With GGA-PBEsol, we obtain for the band of the O-H stretch of weakly hydrogen-bonded OH bonded to Si (the higher in wavenumber of 2 such; one mode per cell) at the reacting site before the step Hf-O-H* + AlMe3 → Hf-O-AlMe2* + CH4 (earlier: HfCl4 binds at O-H and loses Cl as HCl, then H2O replaces the grafted group's Cl with OH, releasing HCl (three times)) on OH-terminated α-cristobalite SiO2(101) with 4.9 single Si-OH groups per nm² (cell covering 1.6 square nanometres) (remark: not checked against measurements) a per-cell infrared absorption intensity for light polarized normal to the surface of 2.0 km/mol.
Calculations on the band of the skeletal bend at C bonded to two C and three Ru (one mode per cell) at the reacting site after the step RuCp2 → C10H9Ru* + H* (RuCp2 dissociates at a C-H bond of a ring) on Ru(0001), with a quarter layer of O in hcp hollows (2×2) (1.0 nm² cell) with r2SCAN+rVV10 (remark: not checked against measurements; the product may have lower forms) yield a per-cell infrared absorption intensity for light polarized normal to the surface of 0.0 km/mol.
Calculations on the band of the rock of CH3 bonded to Al (the lower in wavenumber of 2 such; one mode per cell) at the reacting site after the step AlMe2* → AlMe* + Me* (earlier: AlMe3 monomer dissociates at its bond to Me) on adsorbate-free amorphous InGaZnO4 (cell covering 1.2 square nanometres) with r2SCAN+rVV10 (remark: not checked against measurements; one small patch, and a learned potential made the glass; the product may have lower forms) yield a per-cell infrared absorption intensity for light polarized normal to the surface of 5.4 km/mol.
With GGA-PBEsol, we obtain for the band of the symmetric Ge-H stretch of GeH2 bonded to Ge and Si (one mode per cell) at the reacting site after the step Ge2H6(g) → Ge2H5* + H* (at the two atoms of one dimer (bare Si and bare Si)) on Si(001)-2×1 with adsorbed H on all spectator sites (cell covering 2.4 square nanometres) (remark: not checked against measurements; the product may have lower forms) a per-cell infrared absorption intensity for light polarized normal to the surface of 3.1 km/mol.